Simulation summary

## antipolar orthorhombic (Pbca) Hf0.5Zr0.5O2 with Ga on 6.25% of the cation sites and compensating vacancies on 1.56% of the O sites, clamped to the polar phase's (001) plane at +3% biaxial strain, in its own lowest orientation, one quasi-random Hf15Zr15Ga2O63 cell
HSE06 on r²SCAN+rVV10 geometries results
remark: not checked against measurements
calculated band-gap energy (counting any defect levels): 5.2 eV

## perovskite BaTiO3:Zr (5 Zr_Ti per 8 f.u.), one quasi-random cell, stress-free, space group Pm
PBEsol results
remark: not checked against measurements; functionals give different space groups
calculated band-gap energy: 2.7 eV

## antipolar orthorhombic (Pbca) ZrO2 with Ce on 6.25% of the cation sites, clamped to the polar phase's (111) plane at +3% biaxial strain, in its own lowest orientation, one quasi-random Zr30Ce2O64 cell
PBEsol results
remark: not checked against measurements
calculated band-gap energy (counting any defect levels): 2.0 eV

## 180° domain wall on the (11-20) plane in wurtzite ZnO, armchair IDB, ε11 = ε22 = -3% (3 = polar axis)
r²SCAN+rVV10 results
remark: not checked against measurements; small changes of the gap are unreliable
calculated band-gap energy (of a single domain, on the supercell's k-mesh): 1.2 eV
calculated band-gap energy (with the walls, on the supercell's k-mesh): 1.2 eV
valence-band edge shift with respect to the single domain: 0.05 eV
CBM relative to the single-domain CBM: 0.05 eV

## rutile-structured TiO2 with 2 scandium substituted for titanium and 1 missing oxygen atom per 8 formula units, epitaxial (110) film at 0% biaxial strain, lowest in energy of the configurations tested, Imm2
HSE06 on r²SCAN+rVV10 geometries results
remark: not checked against measurements; for one orientation of the dopants
calculated band-gap energy: 3.9 eV

## perovskite SrTiO3/BaTiO3 (110) superlattice, alternating 1 and 3 cation layers, zero stress, space group Pm
HSE06 on r²SCAN+rVV10 geometries results
remark: not checked against measurements
calculated band-gap energy: 3.7 eV

## periodic stack of TiO2 and HfO2 (001) layers sharing one rutile lattice, (m, n) = (2, 2) cation layers, stress σ = 0, space group I-4
DD-PBE0 on r²SCAN+rVV10 geometries results
remark: not checked against measurements; functionals give different space groups
calculated band-gap energy: 3.9 eV

## Pca2₁ ZrO2 with 3.12% Ca on cation sites, compensated by vacancies on 1.56% of O sites, (001)-oriented film at +1% epitaxial strain, biaxial, one Zr31CaO63 special quasirandom structure, uniform switching through the t-phase
HSE06 on r²SCAN+rVV10 geometries results
calculated band-gap energy (at the transition state): 5.4 eV